* HgSb<sub>2</sub>Se<sub>2</sub>Cl<sub>2</sub> [C2/m]: r²SCAN distance from selenium to the closest atom in its first coordination shell 2.642 Å, distance from selenium to the furthest atom in its first coordination sphere 2.787 Å
* SnPb₃STeSe₂ [Pmm2], +2% [100] uniaxial strain: r²SCAN (remark: doubtful: the cell may not be fully relaxed) distance from selenium to the closest atom in its first coordination shell 3.073 Å, distance from selenium to the furthest atom in its first coordination sphere 3.207 Å
* AlBiSe [P2<sub>1</sub>/m]: r2SCAN+D3(BJ) distance from selenium to the closest atom in its first coordination shell 2.450 Å, distance from selenium to the furthest atom in its first coordination sphere 2.482 Å
* Pb<sub>3</sub>Sn<sub>3</sub>Se<sub>2</sub>Te<sub>4</sub> [C2/m]: r²SCAN distance from selenium to the closest atom in its first coordination shell 2.952 Å, distance from selenium to the furthest atom in its first coordination sphere 3.248 Å
* Ta<sub>2</sub>Se<sub>3</sub> [P2<sub>1</sub>/m]: r²SCAN distance from selenium to the closest atom in its first coordination shell 2.514 Å, distance from selenium to the furthest atom in its first coordination sphere 3.073 Å
* FrAgCu2Se2 [C2/m]: r²SCAN distance from selenium to the closest atom in its first coordination shell 2.278 Å, distance from selenium to the furthest atom in its first coordination sphere 2.537 Å
* Cu<sub>2</sub>CdSiSeTe<sub>3</sub> [Cm]: HSE06 distance from selenium to the closest atom in its first coordination shell 2.318 Å, distance from selenium to the furthest atom in its first coordination sphere 2.715 Å
* PdTeSe [P2<sub>1</sub>/c]: r2SCAN+rVV10 distance from selenium to the closest atom in its first coordination shell 2.385 Å, distance from selenium to the furthest atom in its first coordination sphere 2.943 Å